DFT results

compound  symmetry  system  measured  method  remark  result
tetragonal GdNi2P2  I4/mmm  ε_[100] = +1.6%, uniaxial  -  PBEsol  -  lattice constant c 9.265 Å; density 8.029 g/cm³; mean distance to the nearest neighbour 2.393 Å; shortest distance from Ni to its first shell of neighbours 2.248 Å; longest distance from Ni to its first shell of neighbours 2.271 Å; mean transverse strain -0.380 %
orthorhombic Pb3SeTe2  Cmmm  2 GPa  -  r2SCAN  -  longest distance from Pb to its first shell of neighbours 3.808 Å; change in volume -4.102 %
orthorhombic AuNa2AsS4  Pmn2_1  -  -  r2SCAN  -  hole mass (harmonic mean over directions) 1.112 m_e
cubic MnAgCuAl  F-43m  -  -  PBEsol  -  calculated band gap 0.00 eV
NbCoCu4  F-43m  -3% biaxial strain in the (001) plane  -  r²SCAN+rVV10  -  energy relative to the unstrained cell 26.03 meV/atom; mean in-plane stress, positive in tension -12.04 GPa
trigonal Pb5CdSeTe5  P3m1  (0001) plane strained biaxially by -0.8%  -  r2SCAN  -  hole mass (harmonic mean over directions) 0.197 m_e; energy relative to the unstrained cell 0.980 meV/atom; mean in-plane stress, positive in tension -0.536 GPa
cubic MnAu2Sn  Fm-3m  -  -  MS2  -  density of states within about 0.2 eV of the Fermi level 0.262 states/eV per atom; mean Fermi velocity 9.046 10⁵ m/s; spin polarisation near the Fermi level -31.16 %; largest spin moment on one atom 3.985 μB
WPt4Ag3  I4/mmm  -  -  optB88-vdW  -  calculated band gap 0.00 eV
tetragonal VMn2  I4/mmm  -  -  TPSS  -  density of states within about 0.2 eV of the Fermi level 1.147 states/eV per atom; mean Fermi velocity 3.144 10⁵ m/s
triclinic C18H4F4N4Te4  P-1  -  -  MS1  doubtful: it includes the strain energy of another functional's geometry  formation energy 0.02 eV per atom
CuAl2-type Ta2Ni  -  -  band gap = 0 eV (C16, a metal, no gap)  PBEsol  -  calculated band gap 0.00 eV
tetragonal NbAu2Co  P4/mmm  in the NbIr2Co lattice  -  r2SCAN  -  density of states within about 0.2 eV of the Fermi level 0.989 states/eV per atom; mean Fermi velocity 2.812 10⁵ m/s; spin polarisation near the Fermi level 51.85 %; largest spin moment on one atom 1.689 μB
monoclinic Cs2H2Te  C2/c  +2% biaxial strain in (010), no Poisson relaxation  -  r²SCAN+rVV10  doubtful  hole mass (harmonic mean over directions) 2.533 m_e
Sc3IrRhPb  I4/mmm  I4/mmm order with 100% unlike pairs  -  LAK  doubtful: it includes the strain energy of another functional's geometry  formation energy -0.83 eV per atom
Sc2Rh4CdAl  P4/mmm  -  -  r2SCAN  -  calculated band gap 0.00 eV
Kr  P63/mmc  +1% uniaxial strain along [1-100]  unstrained Kr (solid, Fm-3m): band gap = 11.61 eV  r2SCAN  -  calculated band gap 8.05 eV
Rh3Zn2In  P4/mmm  -  -  SevenNet-0 (machine-learned potential)  -  formation energy -0.43 eV per atom
InAl2GaP3Sb  Pm  -  -  PBE0  -  calculated band gap 1.71 eV
tetragonal La2NiAl4Si2  I4/mmm  -  -  PBEsol  -  density 4.800 g/cm³; mean distance to the nearest neighbour 2.645 Å; lattice constant a 4.190 Å; lattice constant c 19.73 Å; mean distance from the La site to its 9 nearest neighbours 3.107 Å
Rb4HfO4  I-42m  -  -  evGW@r²SCAN  -  calculated band gap 4.76 eV
tetragonal Hf2GeSiO8  I-4  +1.5% biaxial strain in (001), no Poisson relaxation  -  PBEsol  doubtful  hole mass (harmonic mean over directions) 1.474 m_e
cubic Ba2ZnSeO6  Fm-3m  ε_[001] = +2.4%, uniaxial  -  r2SCAN  doubtful  uniaxial stress, positive in tension 1.567 GPa
monoclinic Hg2Ge2PAs3  C2  -  -  r2SCAN  -  formation energy 0.01 eV per atom
monoclinic CaNbVO6  Cm  -  -  r²SCAN+rVV10  -  calculated band gap 2.86 eV
Mg2PbZnTe4  Pm  -  -  MN12-SX  -  calculated band gap 1.16 eV
cubic LiZrPdGa  P-43m  -  -  HSE06  -  calculated band gap 0.00 eV
orthorhombic WIr2Co  Amm2  -  -  r2SCAN  -  lattice constant a 4.313 Å; lattice constant b 5.432 Å; lattice constant c 9.361 Å; density 19.00 g/cm³; mean distance to the nearest neighbour 2.636 Å; shortest distance from W to another atom 2.631 Å
tetragonal Nb5Mo3  P4/mmm  -  -  r2SCAN  -  formation energy -0.12 eV per atom
triclinic CuMnO2  P-1  -  -  WC  -  calculated band gap 0.68 eV
tetragonal TiCu2Ga5  I4/mmm  -  -  TASK  -  density of states within about 0.2 eV of the Fermi level 0.239 states/eV per atom
tetragonal Ti2FeRuCo2Al2  P-4m2  -  -  r2SCAN  -  elastic constant C33 406.1 GPa; elastic constant C44 140.7 GPa; Poisson's ratio (Hill average) 0.226; longitudinal speed of sound in a polycrystal 7.529 km/s; transverse speed of sound in a polycrystal 4.482 km/s; elastic Debye temperature 637.1 K
monoclinic C8H8Br4  P2_1/c  1.5 GPa  -  r²SCAN+SOC  -  calculated band gap 3.47 eV